Simulation summary

orthorhombic GaPtBa₂ in Amm2 was studied in r²SCAN+rVV10, where its heat of formation equals -0.67 eV atom⁻¹. Within r2SCAN, monoclinic Na₄AlSnSi₂O₁₂P in Cc (spin-paired calculation) is found to have a heat of formation of -2.56 eV atom⁻¹. Within r²SCAN+U, triclinic SnMo₇P₁₆O₅₆ in P1̄ is found to have a heat of formation of -2.34 eV atom⁻¹. Within r2SCAN, K6PdPb2 in R-3m is found to have a heat of formation of -0.17 eV atom⁻¹. popovite (Cu₅O₁₀As₂) was studied in r²SCAN+U, where its heat of formation equals -1.08 eV atom⁻¹. orthorhombic PbBr₂ was studied in r²SCAN+rVV10, where its heat of formation equals -1.06 eV atom⁻¹. Experiment gives it a formation enthalpy of -277.6 kJ/mol (298 K). Within r²SCAN+rVV10, hexagonal InNiEr in P6̄2m is found to have a heat of formation of -0.58 eV atom⁻¹. Within r2SCAN, hexagonal Al₃IrMg₂ in P6₃/mmc is found to have a heat of formation of -0.48 eV atom⁻¹.